strontium titanium niobium oxide (Sr2TiNbO6) [P4/mmm] ((001) plane strained biaxially by -2%) was studied in MACE-MPA-0 (machine-learned potential), where its strain energy per atom equals 12.62 meV atom⁻¹ and its mean in-plane normal stress in the tension-positive convention equals -8.176 GPa.